We ran PBEsol on CoCaF4 (Cmmm) and found that its lowest optical phonon frequency at Γ (imaginary shown as negative) is 39.34 cm-1.

We ran PBE on Al2YLaO6 (I-42m) and found that its lowest optical phonon frequency at Γ (imaginary shown as negative) is -130.6 cm-1.

We ran SevenNet-l3i5 (machine-learned potential) on Pb3HfTi2O9 (P4/mmm) and found that its lowest optical phonon frequency at Γ (imaginary shown as negative) is -226.0 cm-1.

We ran PBEsol on ZnCsBr3 (P6_3/mmc) and found that its lowest optical phonon frequency at Γ (imaginary shown as negative) is 32.45 cm-1.

When Ti2ZrHfO8 (Cm) (ε_[010] = -2%, uniaxial) is calculated with r2SCAN, the lowest optical phonon frequency at Γ (imaginary shown as negative) is 100.4 cm-1, the ε∞ (isotropic average) is 4.504 and the direction-averaged n(0) is 2.122.

We ran rev-vdW-DF2 on 1T-PtS2 (P-3m1) (in the unit cell of PtSe2) and found that its lowest optical phonon frequency at Γ (imaginary shown as negative) is 250.9 cm-1.

When In2CuLiSe4 (I-4) is calculated with PBE, the lowest optical phonon frequency at Γ (imaginary shown as negative) is 58.28 cm-1.

When InAu (P4/mmm) (ε_[001] = +3%, uniaxial) is calculated with MACE-MPA-0 (machine-learned potential), the lowest optical phonon frequency at Γ (imaginary shown as negative) is 53.72 cm-1.